DFT results

Se1 Zn1 (space group F-43m), As_Se substitutional defect at a 30° Shockley partial with Se core, Burgers vector 1/6⟨112⟩, line along ⟨110⟩, glide plane (111), lowest core structure found, one defect per 16.0 Å of line | DFT (r2SCAN) | nearest-neighbor distance of As in bulk, q = -1: 2.36 Å | net charge on the arsenic atom from Löwdin population analysis, for the bulk defect with total charge -1: -1.46 e
Si (space group Fd-3m), As interstitial at the 90° Shockley partial dislocation, Burgers vector 1/6⟨112⟩, line along ⟨110⟩, glide plane (111), core structure: glide set, with the double-period reconstruction, one defect per 15.4 Å of line | DFT (r2SCAN) | nearest-neighbor distance of As at the dislocation core, charge state 0: 2.33 Å | net atomic charge of As at the dislocation core from Löwdin population analysis, charge state 0: -0.12 e | distance of the lowest-energy site from the dislocation core centre, charge state 0: 0.6 Å | excess Voronoi volume, in the undecorated dislocation core, of the lowest-energy site for defect charge 0: 0.2 %
AlAs (space group F-43m), As on Al's site at the Al core of the perfect 60° dislocation, Burgers vector 1/2⟨110⟩, line along ⟨110⟩, glide plane (111), core structure: glide set, with a 5/7 ring and a single period, one defect per 16.1 Å of line | DFT (r2SCAN) | nearest-neighbor distance of As in bulk, q = +1: 2.55 Å | net charge on the arsenic atom from Löwdin population analysis, for the bulk defect with total charge +1: 0.25 e | Hirshfeld-projected atomic moment of arsenic in the bulk for defect charge +1: 0.07 μ_B